Computed values

HSE06 hybrid DFT gives CdF2OPb [Cmcm, No. 63] a calculated band gap of 3.17 eV. As measured, Sb2Se3 (Pnma) has a band gap of 1.2 eV (300 K). HSE06 hybrid DFT predicts that antimony selenide [I-43d, No. 220] has a calculated band gap of 2.24 eV.